Simulation summary

[PBEsol on HSE06 geometries] zincblende gallium(III) arsenide [F4̄3m], N-for-As substitution paired with a Se-for-As substitution (NAs–SeAs), charge 0, spin 1/2, about Cs symmetry, nucleus: As with 4 Ga at 2.44 to 2.50 Å, 2.5 Å from the atom with the most spin, mean of 2 alike (remark: this charge is never the stable one; the cell is far too small for this state): ⁷⁵As NQCC = 32.2 MHz, integrated spin magnetization in the atom's Voronoi volume = 0.024 electrons
[r2SCAN+rVV10] bare (0001) face of low quartz (SiO₂) terminated by siloxane groups, reaction ZrCl4 → ZrCl3* + Cl* (dissociative adsorption), simulation cell of area 1.44 nm² (remark: another bond may react more easily; may be largely strain): length of the new zirconium–oxygen bond in the reaction product = 2.01 angstrom, length of the new chlorine–silicon bond in the reaction product = 2.07 angstrom
[r2SCAN meta-GGA] amorphous indium gallium zinc oxide with an atomic ratio of In:Ga:Zn = 10:1:1, Ga atom (neighbours O at 1.85, 1.89 and 1.92 Å; H at 1.56 Å; nearest metal In at 3.05 Å; 1.56 Å from the defect) at an O vacancy holding one H (charge 0; as H on metal; the missing O was bonded to 2 In and 1 Ga; nearest metals In at 2.1 Å, Ga at 2.2 Å, In at 2.4 Å, Zn at 3.8 Å and In at 3.9 Å) (remark: not checked against measurements; a learned potential made the glass; it may ionize in a larger cell; this method's Ga and In couplings were 30 to 70% too small in two measured radicals; the isotropic part lacks core polarization; this form is never the stable one in HSE06): isotropic ⁶⁹Ga hyperfine interaction A_iso = 98.0 MHz, ⁶⁹Ga principal hyperfine coupling (smallest in magnitude) = 91.0 MHz, intermediate-magnitude principal value of the ⁶⁹Ga hyperfine tensor = 93.0 MHz, principal value of A(⁶⁹Ga) with the largest magnitude = 111 MHz
[DD-r2SCAN] 4H-carborundum [P6₃mc], Ge-for-Si substitution paired with a vacancy on the C sublattice (GeSi–VC), at the h site of Si and the k site of C, spin moment 1 μB in charge state -1 and 0 μB in charge state -2 (remark: such values missed their lab check): photoluminescence linewidth at 0 K for recombination of a valence-band hole with the defect in charge state -2 = 0.35 eV
[r2SCAN+rVV10] ferroelectric Pca2_1 Hf₀.₅Zr₀.₅O₂(001) film sandwiched between Mo(110) electrodes under short-circuit conditions, 8 cation planes thick, ordered alloy, bcc Mo strained to fit the film, abrupt single-domain model, polarization counted from cubic fluorite, with Sr in place of all the outermost cations and 1 O removed for each outermost cation at its top interface, polarized away from the top interface, planes counted from the interface that the polarization points away from (remark: not checked against measurements): LDOS at EF (cation plane 1) = 0.038 per eV per cation, LDOS at EF (cation plane 2) = 0.0017 per eV per cation, LDOS at EF (cation plane 3) = 0.00011 per eV per cation, LDOS at EF (cation plane 4) = 1.2e-05 per eV per cation, LDOS at EF (cation plane 5) = 5e-05 per eV per cation, LDOS at EF (cation plane 6) = 0.00067 per eV per cation
[HSE06 hybrid DFT] an O vacancy near the interface of Al2O3/SiO2 on Si(001), 2.2 Å into the amorphous SiO2 from interface 3, the second interface of SiO2 with Al2O3, at a site bonded to 1 Al + 1 Si (remark: one site in one model; one charge is only metastable; this method missed its lab check): thermodynamic transition level ε(+2/0) relative to the Si valence band maximum = -0.64 eV, thermodynamic transition level (+2/0), energy below the conduction band minimum of Si = 1.77 eV, +2/0 trap level above the valence band edge of amorphous Al₂O₃ = 2.52 eV, E_CBM(a-Al₂O₃) − ε(+2/0) = 2.91 eV, +2/0 trap level above the valence band edge of amorphous SiO₂ = 3.01 eV, E_CBM(a-SiO₂) − ε(+2/0) = 4.47 eV
[ωB97X-D3(BJ)] product adduct in the gas-phase ligand-exchange reaction of NiHCl with AlH₃ to give NiH₂ and AlH₂Cl, in the S = 1 spin state: scissile Ni–Cl bond distance = 3.82 angstrom, Mayer bond order of the reaction's scissile Ni–Cl bond = 0.02, scissile Al–H bond distance = 1.74 angstrom, Mayer bond order of the reaction's scissile Al–H bond = 0.51, d(Ni–H) for the bond formed by the reaction = 1.66 angstrom, Ni-H MBO (bond formed on reaction) = 0.46
[r2SCAN meta-GGA] an Al vacancy near the interface of pseudomorphic Al0.5Ga0.5N on GaN(0001), 6.0 Å into the Al0.5Ga0.5N from interface 2, the N face, (000-1), of GaN against Al0.5Ga0.5N, at a site bonded to 4 N (remark: one site in one model; the defect moves or rebonds away from this site; not converged with the cell's size; the same calculation in HSE06 missed its lab check): U_eff = E(q+1) + E(q−1) − 2E(q) at q = +3 = 0.94 eV
[DFT (PBEsol)] a-InGaZnO₄ terminated by OH at an areal density of 6.9 nm⁻², band of the O-H stretch of OH bonded to Ga (one mode per cell) at the reacting site before the step O-SiH2(NEt2)* + H2O → O-SiH2(OH)* + HNEt2 (earlier: SiH2(NEt2)2 binds at O-H and loses NEt2 as HNEt2), simulation cell of 1.2 nm² (remark: one small patch, and a learned potential made the glass): average length of the stretching bonds = 0.973 angstrom
[r2SCAN with half a core hole] non-crystalline In-Zn oxide of metal composition In:Zn = 1:1, O atom (neighbours Zn at 1.93 Å (which has 4 O), In at 2.06 Å (5 O), In at 2.19 Å (6 O), In at 2.52 Å (5 O)), quenched configuration 6, free of defects, after an energy-lowering rearrangement, broadening width 1 eV, measured ZnO peak used as the energy calibration standard (remark: not checked against measurements; a learned potential made the glass): cross section at the 1st of 3 maxima in the O K-edge NEXAFS spectrum = 0.97 Mb, O K-edge XAS intensity at the top of peak 2 of 3 (as a cross section) = 0.73 Mb, oxygen K-edge X-ray absorption cross section at peak 3 of 3 = 0.41 Mb
[HSE06 hybrid DFT] monoclinic HfO2 [P21/c], F on O's site next to S on O's site, charge 0, spin 1/2, on the O site with 3 Hf at a mean 2.08 Å and the O site with 3 Hf at a mean 2.08 Å, about C1 symmetry, nucleus: S with 4 Hf at 2.40 to 3.03 Å, 1 F at 2.63 Å and 2 O at 2.73 to 2.75 Å, part of the defect, 2.4 Å from the atom with the most spin (remark: this charge is never the stable one; the isotropic part lacks core polarization): smallest-magnitude principal value of the ³³S hyperfine tensor = -3.25 MHz, ³³S HFC tensor principal component (intermediate in magnitude) = -4.13 MHz, largest-magnitude principal value of the ³³S hyperfine tensor = -4.88 MHz
[RPBE//r2SCAN+rVV10] bare AlN(10-10), reaction Ti(NMe2)4 → Ti(NMe2)3* + NMe2* (dissociative adsorption), 0.93 nm² cell (remark: r2SCAN+rVV10 missed its lab check on barriers; a lower path may exist; crowded by its periodic images): forward reaction barrier from the adsorbed state = 1.15 eV, relative energy of the transition state (zero = separated reactants) = -0.32 eV, reverse activation energy = 1.19 eV